Calculated properties

We ran RPBE on substitutional Cu on the Al sublattice at the L12 Al3Sc Σ11[1-10](113) STGB (A = 1.11 nm² per solute) (remark: not checked against measurements) and found that its segregation energy from a substitutional site in bulk Al3Sc (negative if bound) (most stable site) is 0.14 eV.